formula & space group & theory & magnetic moment [μB per atom] \\
\hline
La$_3$Pd$_3$O$_{11}$ & Pn-3 & DFT-r2SCAN & 0.06 \\
Ba$_3$Sb$_2$O & Pbam & r2SCAN+rVV10 & 0.00 \\